{"formula": "tetragonal Cu2NiO4", "sg": "I41/a", "xc": "r2SCAN+U and HSE06", "centre of the most intense infrared absorption band [cm⁻¹]": 671, "intensity of the strongest IR band [km/mol]": 714, "sum of infrared (IR) band intensities [km/mol]": 2244, "highest polar longitudinal optical phonon frequency [cm⁻¹]": 708}
{"formula": "hexagonal SrHfSi3O9", "sg": "P-6c2", "xc": "r²SCAN", "centre of the most intense infrared absorption band [cm⁻¹]": 934, "intensity of the strongest IR band [km/mol]": 3318, "sum of infrared (IR) band intensities [km/mol]": 11425, "highest polar longitudinal optical phonon frequency [cm⁻¹]": 1123}
{"formula": "hexagonal elpasolite Cs2NaAlF6", "sg": "R-3m", "xc": "r²SCAN", "centre of the most intense infrared absorption band [cm⁻¹]": 543, "intensity of the strongest IR band [km/mol]": 709, "sum of infrared (IR) band intensities [km/mol]": 2240, "highest polar longitudinal optical phonon frequency [cm⁻¹]": 636}
{"formula": "orthorhombic Ba2MgSb2", "sg": "Ibam", "xc": "r2SCAN+rVV10 and r2SCAN", "centre of the most intense infrared absorption band [cm⁻¹]": 224, "intensity of the strongest IR band [km/mol]": 269, "sum of infrared (IR) band intensities [km/mol]": 1169, "highest polar longitudinal optical phonon frequency [cm⁻¹]": 257}
{"formula": "monoclinic AgScP2O7", "sg": "C2", "xc": "r²SCAN", "centre of the most intense infrared absorption band [cm⁻¹]": 1098, "intensity of the strongest IR band [km/mol]": 1569, "sum of infrared (IR) band intensities [km/mol]": 10308, "highest polar longitudinal optical phonon frequency [cm⁻¹]": 1230}
{"formula": "hexagonal Ca3(BO3)P", "sg": "P63/mmc", "xc": "r²SCAN", "centre of the most intense infrared absorption band [cm⁻¹]": 1306, "intensity of the strongest IR band [km/mol]": 2918, "sum of infrared (IR) band intensities [km/mol]": 6314, "highest polar longitudinal optical phonon frequency [cm⁻¹]": 1353}
{"formula": "Sr5(PO4)3Cl", "sg": "P63/m", "xc": "r²SCAN", "centre of the most intense infrared absorption band [cm⁻¹]": 1015, "intensity of the strongest IR band [km/mol]": 4636, "sum of infrared (IR) band intensities [km/mol]": 11839, "highest polar longitudinal optical phonon frequency [cm⁻¹]": 1102}
{"formula": "cubic Sr6TiO8", "sg": "Fm-3m", "xc": "r²SCAN", "centre of the most intense infrared absorption band [cm⁻¹]": 210, "intensity of the strongest IR band [km/mol]": 4167, "sum of infrared (IR) band intensities [km/mol]": 11445, "highest polar longitudinal optical phonon frequency [cm⁻¹]": 540}